Compound & Space group & Theory & Volume [Å^3/atom] \\
\hline
Na$_3$Sn$_2$Cl$_7$ & P1 & r2SCAN+rVV10 & 27.7 \\
Nb3TcB2As2 & P3m1 & r2SCAN & 14.5 \\
K$_2$BC$_3$N$_3$ & Fdd2 & r2SCAN+rVV10 & 17.3 \\
Th$_3$IrC & Cmcm & r2SCAN & 23.4 \\
BiAuO$_2$ & Cmcm & r2SCAN & 17.7 \\
Ba$_2$HgAs$_2$ & Pmmn & r2SCAN & 32.8 \\
Cu$_9$Ga$_{13}$S$_{24}$ & P-4 & HSE06+D3 & 18.7 \\
Sr$_2$Ca$_2$SnS$_5$ & C2/m & r2SCAN & 25.4 \\